HfMnZn$_{11}$ (C2/m) by r²SCAN → total magnetic moment per atom 0.00 μ_B/atom
NiPt3 (Pmmm) by HSE → calculated band gap 0.00 eV
K$_{3}$NaZn$_{2}$Ge$_{2}$ (Pm) by r²SCAN → V/N 29.2 Å³ per atom
Pd$_{5}$Pt$_{6}$Ga (Immm) by r²SCAN → σ$_{abs}$/V for a small spherical nanoparticle in water at λ = 400–700 nm 14 μm²/μm³, σ$_{abs}$/V for a small spherical nanoparticle in water at λ = 700–1350 nm 2.6 μm²/μm³
Rb$_{2}$Ag$_{2}$VTe$_{4}$ (C222) by r2SCAN+rVV10 → abs(C$_{Q}$) for V 4.44 MHz, highest pure quadrupole resonance frequency of vanadium 0.949 MHz, electric field gradient V$_{zz}$ at Te 7.56 ×10²¹ V/m², asymmetry parameter of the electric field gradient at Te 0.75
Zr$_{6}$MnGe$_{2}$ (P-62m) by r²SCAN → bulk modulus B$_{0}$ 109 GPa
Y$_{2}$Ni$_{2}$Al (C2/c) by r²SCAN → DOS at E$_{F}$ 0.76 per eV per atom
Ca$_{3}$(BO$_{3}$)$_{2}$ (P-1) by r2SCAN shifted to the HSE06 gap → long-wavelength refractive index 1.71, optical dielectric constant 2.93, optical constant n at 589 nm 1.73, long-wavelength Δn 0.063, birefringence at 589 nm 0.065, V$_{d}$ 60